Calculated properties

At the r2SCAN level, the neutral Al vacancy (site 2 of 3) in In4Al3P7 (space group R3m, No. 160) (42-atom cell) (remark: doubtful: a label or description may not fit the structure that was computed) shows a mean outward shift of the defect site's first shell of neighbours of -0.619 Å and a largest shift of a host atom of 2.271 Å. At the rVV10 level, the neutral B vacancy (site 2 of 3) in Al2B5N7 (space group Cm, No. 8) (42-atom cell) shows a mean outward shift of the defect site's first shell of neighbours of -0.057 Å and a largest shift of a host atom of 0.486 Å.